Calculated properties

crystal & symmetry & system & functional & result & lab value \\
\hline
ordered Hg$_{0.2}$Mg$_{0.8}$Te(100) slab & I$\bar{4}$ & 10.2 Å film & r2SCAN meta-GGA & electron affinity 3.81 eV & - \\
Mg$_{3}$Al$_{4}$ & C2/m & - & DFT (PBE) & density of states within about 0.4 eV of the Fermi energy 0.374 states/eV per atom & - \\
B$_{3}$N$_{2}$P & P3m1 & neutral B vacancy defect (next to 3 N), 24-atom cell, from the pure elements & MACE-MPA-0 (machine-learned potential) & E$_{f}$ 2.69 eV & - \\
SrCu2Sb2 & P4/nmm & (100) surface, 6.8 Å film & PET-OMAD-S (machine-learned potential) & surface energy σ 0.61 J m-2 & - \\
CaAlSi & - & (11-20) film, about 10 Å thick (on the ordered crystal's own axes), with Ba for the outermost Ca & DFT (PBEsol) & average nearest-neighbor distance ⟨d$_{NN}$⟩ 2.671 Å; thickness between the outermost atoms 9.434 Å; nearest-neighbour distance from a substitution site to the rest of the slab 3.173 Å & - \\
RbNiCl$_{3}$ & P6$_{3}$/mmc & neutral Rb vacancy defect, 30-atom cell, from the pure elements & DFT (PBE) & E$_{f}$ 4.07 eV & - \\
tetragonal HfO$_{2}$ & - & under -2% of biaxial strain in the (001) plane & HSE03 & computed width of the largest electronic gap close to E$_{F}$ 5.929 eV; computed HOMO-LUMO gap 5.929 eV & unstrained HfO2 (monoclinic, P21/c): band gap 5.8 eV \\
Al$_{5}$InSe$_{4}$S$_{2}$ & - & two-dimensional (2D) nanosheet & DFT (PBE) & alloy formation energy referenced to the corresponding In$_{3}$Se$_{2}$S and Al$_{3}$Se$_{2}$S sheets 10.22 meV per atom & - \\
ordered Sn$_{0.5}$Ge$_{0.25}$Si$_{0.25}$ & P3m1 & - & DFT (PBEsol) & density of states within about 0.4 eV of the Fermi energy 0.157 states/eV per atom & - \\
GeSi3 & R-3 & neutral Si vacancy, 32-atom cell & DFT (PBE) & density of states within about 0.4 eV of the Fermi energy 0.192 states/eV per atom & - \\
ordered Mg$_{0.5}$Zn$_{0.5}$O(11$\bar{2}$0) slab & P3m1 & 8.2 Å film & DFT (PBE) & E$_{vac}$ − E$_{VBM}$ 5.74 eV & - \\
MoGeSi(110) slab & I4mm & 11.5 Å film & vdW-DF-C09 & density of states within about 0.2 eV of the Fermi energy 0.529 states/eV per atom & - \\
MgGeAs2 & I-42d & - & r2SCAN meta-GGA & elastic constant C$_{44}$ 42.09 GPa; Poisson's ratio (Hill) 0.290; polycrystalline P-wave velocity 4.893 km/s; transverse acoustic velocity v$_{T}$ in polycrystalline form 2.663 km/s; θ$_{D}$ from the mean sound velocity 303.9 K & - \\
ordered BeTe$_{0.5}$Se$_{0.5}$ & P$\bar{4}$m2 & - & PBE+D3(BJ)+SOC & enthalpy of mixing ΔH$_{mix}$ from the F$\bar{4}$3m end members BeTe and BeSe 34.94 meV per atom & - \\
fct FePt(101) slab & - & 13.1 Å film & DFT (PBE) & density of states within about 0.2 eV of the Fermi energy 0.770 states/eV per atom; spin polarisation near the Fermi level -53.28 %; largest on-site spin moment 3.064 μB & - \\
In$_{2}$Sc$_{3}$AlN$_{6}$ & Cm & - & DFT (PBEsol) & harmonic average of the effective mass of holes over crystal directions 0.726 m_0 & - \\